zirconium niobium carbide (Zr3Nb3C4) (P3m1) was studied in PBEsol, where its energy of formation equals -0.58 eV/atom.